DFT results

Q: What does PBE+D3(BJ) give for zinc-blende InP (under uniaxial strain of +2% in the [111] direction)?
A: The softest optical mode frequency at q = 0 (negative if unstable) is 292.0 cm^-1.

Q: What does Tersoff (force field) give for ordered Si₀.₅Ge₀.₅ in R3m (+0.8% (0001) biaxial strain)?
A: The softest optical mode frequency at q = 0 (negative if unstable) is 170.2 cm^-1.

Task: estimate the MACE-MPA-0 (machine-learned potential) result for CaTiCd₄Sb₄ in P2/m.
Answer: softest optical mode frequency at q = 0 (negative if unstable) 13.64 cm^-1

Q: What does PBE give for NaSn₂ in Fd3̄m?
A: The softest optical mode frequency at q = 0 (negative if unstable) is -36.56 cm^-1.